First-principles data

We ran DFT (PBEsol) on Y2FeAu (P4/mmm) (+1.5% biaxial strain in the (001) plane, other dimensions held) and found that its average nearest-neighbor distance is 2.973 Å, its d_min(Au–first shell) is 3.074 Å and its maximum first-shell Au–neighbour separation r_max is 3.494 Å.